Calculated properties

AlYAs₂ (space group P4/mmm) (on the lattice of ScAlAs2) was studied in DFT-PBEsol, where its C33 equals 254.4 GPa, its C44 equals 15.72 GPa and its Poisson's ratio (Voigt–Reuss–Hill average) equals 0.329.